{"formula": "bare CoSi2(111), ending in a Si-Co-Si trilayer", "case": "surface Co atom (bonded to 7 Si, and to Hf of the adsorbate; 0.6 Å below the adsorbate-free surface's top heavy atom; one of 3 alike) beside intact adsorbed Hf(NMe2)4, coverage 0.91 per nm²", "xc": "r2SCAN ΔSCF on r2SCAN+rVV10 geometries", "remark": "its lab check passed, but had no case like this", "Co 2p3/2 CLS relative to the substrate component [eV]": -0.17, "Co 2p3/2 initial-state shift vs. the substrate line [eV]": -0.07, "final-state (screening) contribution to the Co 2p3/2 binding energy shift from the substrate line [eV]": -0.10}
{"formula": "Co(0001) (clean surface)", "case": "surface Co atom (bonded to 9 Co, and to Mo of the adsorbate; 0.1 Å below the adsorbate-free surface's top heavy atom) beside intact adsorbed MoO2Cl2, 1.19 nm⁻² coverage", "xc": "r2SCAN ΔSCF on r2SCAN+rVV10 geometries", "remark": "its lab check passed, but had no case like this; partly dissociated, with a bond stretched by over 18%; at best metastable, as a reacted form is lower; about the mean of a spin-split line", "Co 2p3/2 CLS relative to the substrate component [eV]": 0.02, "Co 2p3/2 initial-state shift vs. the substrate line [eV]": 0.01, "final-state (screening) contribution to the Co 2p3/2 binding energy shift from the substrate line [eV]": 0.01}